Simulation summary

According to DD-PBE0 on HSE06 geometries, manganese replacing titanium (Mn$_\text{Ti}$) in rutile titania (Q = -1, S = 2, pseudo-D2h symmetry) has a N↑ − N↓ summed over all Mn atoms of 3.65 electrons, a N↑ − N↓ summed over all O atoms of 0.12 electrons and a N↑ − N↓ summed over all Ti atoms of 0.22 electrons. At the DD-PBE0 on HSE06 geometries level, manganese replacing titanium (Mn$_\text{Ti}$) in tetragonal strontium titanium oxide [I4/mcm, no. 140] (q = -1, S = 2, approximate C1 symmetry) (remark: some of the distortion may be the host's own) shows a N↑ − N↓ summed over all Mn atoms of 3.65 electrons, a N↑ − N↓ summed over all O atoms of 0.25 electrons, a N↑ − N↓ summed over all Sr atoms of 0.00 electrons and a N↑ − N↓ summed over all Ti atoms of 0.10 electrons.